First-principles data

Calculations on the reaction N-H* + MoO2Cl2 → N-MoO2Cl* + HCl on aminated m-HfO2(001) with 3.8 bridging NH2/nm² and 3.8 bridging OH/nm² (in-plane cell area 1.06 nm², pressure of the gas 10 Pa) with transition-state theory on ωB97M-V//r²SCAN+rVV10 (remark: r2SCAN+rVV10 missed its lab check on sticking probabilities; a higher saddle may lie on the way; the slab has a lower form) yield a log10 of the net turnover frequency in s⁻¹ at 150 °C, neglecting competing reactions of 0.3, a log10 of the net turnover frequency in s⁻¹ at 250 °C, neglecting competing reactions of 2.7, a log10 of the net turnover frequency in s⁻¹ at 350 °C, neglecting competing reactions of 3.9 and a log10 of the net turnover frequency in s⁻¹ at 450 °C, neglecting competing reactions of 4.0.
With transition-state theory on rev-vdW-DF2//r²SCAN+rVV10, we obtain for the reaction Ru(chd)(CO)3 → Ru(chd)(CO)2* + CO* (Ru(chd)(CO)3 = tricarbonyl(1,3-cyclohexadiene)ruthenium) at a full inhibitor layer of trimethoxy(propyl)silane (bound by Si(nPr)(OMe)3 → SiC5H13O2* + CH3O*; 1.7 per nm²), less one molecule per cell, on clean (100)-oriented TiN surface (in-plane cell area 1.78 nm², pressure of the gas 10 Pa) (remark: not checked against measurements; the product can fall back, so it assumes a further step that takes 1 s; with estimated vibrations) a log10 of the net turnover frequency in s⁻¹ at 150 °C, neglecting competing reactions of -10.6, a log10 of the net turnover frequency in s⁻¹ at 250 °C, neglecting competing reactions of -11.5 and a log10 of the net turnover frequency in s⁻¹ at 350 °C, neglecting competing reactions of -12.1.